Calculated properties

According to harmonic transition-state theory on optB88-vdW//rev-vdW-DF2, the reaction Ru(PhEt)(chd)* → Ru(chd)* + PhEt* on Ru(0001) precovered with 3.8 NH per nm² (1.59 nm² cell, PhEt: ethylbenzene, chd: 1,3-cyclohexadiene) (remark: the same calculation in rev-vdW-DF2 missed its lab check on clean surfaces' barriers; any barrier to entering the layer is left out; may be too fast, as any rise to the separated fragments isn't counted) has a base-10 logarithm of the reaction probability per incident gas molecule at 300 °C, if not blocked by the layer of -3.6.
At the r²SCAN+rVV10 level, the etch step (*O)2SiCl2 + HCl(g) + H2O(g) → (*O)SiCl3 + *OH + H2O(g) (HCl breaking the Si-O back bond, with H2O as the proton's relay; once the site has reacted with 1 HCl) on hydroxylated α-cristobalite SiO2(101) (4.9 OH/nm², single silanols) (cell area 1.63 nm²) shows a d(Si–Cl) of the new bond in the product of 2.01 Å and a d(O–H) of the new bond in the product of 0.96 Å.
According to DFT (r2SCAN), interstitial S (S_i) diffusion in NbAl3 (niobium trialuminide) (space group I4/mmm) (highest-energy transition state of 3D migration, S with 4 Al and 2 Nb neighbors, host Al off-site) has a lower vibrational energy ħω of S perpendicular to the migration path (host atoms fixed) of 33 meV and an upper local-mode energy ħω_⊥ of sulfur transverse to the path (frozen host) of 60 meV.
According to RPBE//rev-vdW-DF2, the reaction RhF6* → RhF5* + F* on Rh(111) precovered with 11.9 Al per nm² (1.01 nm² cell) (remark: the search may have missed a lower arrangement of the layer; further bonds break past the saddle) has an ETS relative to the gas-phase reactant of -7.51 eV and a transition-state destabilization relative to the clean surface, both energies referenced to the gas (positive = less stable) of -5.22 eV.
According to r²SCAN+rVV10, one H2O molecule on free-standing monolayer h-BN with a triangular 16-atom hole (ten B and six N) whose 12 rim atoms are replaced by O (at the saddle point for crossing the sheet, with one of the relaxed defect's two inequivalent sides defined as upper) has a height of its centre of mass above the sheet's mid-plane of -0.08 Å, a lateral distance of the center of mass from the defect center of 1.42 Å, an acute angle between the line from the molecule's O to the mean of its H and the sheet's normal of 88 degrees, an atoms-in-molecules (AIM) net charge of the molecule of -0.02 e, a distance between the closest pair of molecule H and sheet O atoms of 2.05 Å and a longest O–H bond in the molecule of 0.966 Å.
At the HSE06+D3(BJ) level, the H interstitial near the amorphous SiO2/monolayer MoS2 interface (0.4 Å into monolayer MoS2 from interface 1, bonded to 1 O in charge state +1 and to 1 S in charge state -1) (remark: one site in one model) shows a total spin moment in charge state 0 of 1 Bohr magnetons, a closest-neighbor bond length of the H atom, to S, charge state 0 of 1.377 Å, a q_IAO(H), charge state 0 of 0.10 e and a largest local magnetic moment by Hirshfeld analysis, on Mo, charge state 0 of 0.68 Bohr magnetons.
At the hybrid DFT (HSE06) level, Nb on Si's site in diamond cubic Si (space group Fd-3m) shows a luminescence band width at 300 K for capture of a hole by the defect with charge -1 of 0.19 eV.
At the harmonic transition-state theory on rev-vdW-DF2 level, the reaction Pt(CH2CHCH2)2* → Pt(CH2CHCH2)(CH2CHCH)* + H* on Si-terminated PtSi(011) (axes b < a < c) precovered with 3.8 N(CH3)2 per nm² (supercell area of 1.58 nm²) (remark: this method missed its lab check on clean surfaces' barriers; may be too fast, as any rise to the separated fragments isn't counted) shows a log₁₀ of the forward rate constant kf (s⁻¹) at 200 °C of -0.7, a log₁₀ of the forward rate constant kf (s⁻¹) at 300 °C of 1.7, a log₁₀ of the forward rate constant kf (s⁻¹) at 400 °C of 3.3 and a base-10 logarithm of the reaction probability per incident gas molecule at 300 °C, if not blocked by the layer of -1.7.
At the r²SCAN+rVV10 level, one Ne atom in Al3O3N glass (at the minimum-energy site of one simulation cell, centre 2.22 Å from the closest atom of the guest-free glass, closest contact Ne···O = 2.39 Å) (remark: not checked against measurements; a learned potential made the glass) shows a solution energy (relative to the free gas, negative if bound) of 0.61 eV and a ZPE term in the dissolution energy of 0.04 eV.
At the DFT (r2SCAN) level, MgAl2O4 (magnesium aluminate) (space group Fd-3m) (spinel, uniaxial-stress tension along [110]) shows a separation of the magnesium–oxygen neighbours most extended by the load at 0% applied tensile strain of 1.938 Å, a separation of the magnesium–oxygen neighbours most extended by the load at 1% applied tensile strain of 1.945 Å, a separation of the magnesium–oxygen neighbours most extended by the load at 2.5% applied tensile strain of 1.956 Å, a separation of the magnesium–oxygen neighbours most extended by the load at 5% applied tensile strain of 1.977 Å, a separation of the magnesium–oxygen neighbours most extended by the load at 7.5% applied tensile strain of 1.999 Å and a separation of the magnesium–oxygen neighbours most extended by the load at 10% applied tensile strain of 2.023 Å.
At the DD-RSH-CAM level, Ru_i in ordered ZnSe0.25S0.75 (space group P-43m) (alloy with an ordered atomic arrangement) (remark: a lower state may be missing; less sure for a partly filled d or f shell; this method missed its lab check) shows an ε(2+/+) − Ev of 1.62 eV, an Ec − ε(2+/+) of 2.09 eV, an ε(+/0) − Ev of 2.49 eV and an Ec − ε(+/0) of 1.22 eV.
According to PBEsol on HSE06 geometries, the C_i–Ge_C pair in C (carbon) (space group Fd-3m) (charge -1, spin 1/2, about Cs symmetry, nucleus: C with 3 C at 1.40 to 1.44 Å and 1 Ge at 1.81 Å, 1.4 Å from the atom with the most spin) has an isotropic HFCC for ¹³C of -20.3 MHz, a ¹³C anisotropic hyperfine parameter b (A∥ = a + 2b) of -1.63 MHz and a net unpaired spin inside the atomic Voronoi polyhedron of 0.007 electrons.
According to DFT (PBEsol), the band of the Si-H stretch of SiH3 bonded to O (the 2nd highest in wavenumber of 3 such; one mode per cell) at the reacting site before the step O-SiH3* + H2O → O-SiH2(OH)* + H2 (earlier: SiH3(NiPr2) binds at O-H and loses NiPr2 as HNiPr2) on a-InGaZnO4 surface at a coverage of 6.9 OH/nm² (1.2 nm² surface cell) (remark: one small patch, and a learned potential made the glass) has a d_avg of the bonds involved in the stretching mode of 1.504 Å.
At the PBEsol on HSE06 geometries level, the C_i–Sc_Si pair in 4H-silicon carbide (space group P63mc) (4H polytype, charge -2, spin 1/2, on the quasi-cubic site of Si, about Cs symmetry, nucleus: C with 4 Si at 1.87 to 1.90 Å, 3.04 Å from the atom with the most spin, mean of 2 alike) shows an isotropic HFCC for ¹³C of 23.3 MHz, a ¹³C anisotropic hyperfine parameter b (A∥ = a + 2b) of 1.13 MHz and a net unpaired spin inside the atomic Voronoi polyhedron of 0.014 electrons.
At the binary-encounter-Bethe (BEB) theory on Hartree-Fock orbitals with an ωB97M-V threshold level, gaseous CrCp(NH2) (name: amido(cyclopentadienyl)chromium) (remark: not checked against measurements) shows an ionization rate constant Kiz for Maxwellian electrons at Te = 2 eV of 8.7e-16 m³/s, an ionization rate constant Kiz for Maxwellian electrons at Te = 3 eV of 5.1e-15 m³/s, an ionization rate constant Kiz for Maxwellian electrons at Te = 5 eV of 2.7e-14 m³/s and an ionization rate constant Kiz for Maxwellian electrons at Te = 10 eV of 1.2e-13 m³/s.
According to DFT (r2SCAN), a vacancy of P in zinc-blende GaP (space group F-43m) (charge +3) has a 4-atom average of the Ga net atomic charge (Bader) at 2.9 Å from the defect center of 0.74 e and a 12-atom average of the P net atomic charge (Bader) at 3.9 Å from the defect center of -0.78 e.